DFT results

crystal, space group, theory, average QTAIM charge of Ti [e], average QTAIM charge of V [e], average QTAIM charge of Sn [e], average QTAIM charge of N [e]
Ti3VSn2N2, P3m1, r2SCAN, 1.44, 1.17, -0.84, -1.90